Simulation summary

1. bare Ir(111) surface, surface Ir atom (bonded to 9 Ir, and to 2 C of the adsorbate; 0.1 Å above the adsorbate-free surface's top heavy atom; one of 2 alike) beside intact adsorbed aniline, coverage 0.98 × 10¹⁴ cm⁻²: r2SCAN+rVV10 shortest bond length Ir-Ir 2.66 Å, longest bond length Ir-Ir 2.87 Å, shortest bond length Ir-C (to the adsorbate) 2.18 Å, longest bond length Ir-C (to the adsorbate) 2.19 Å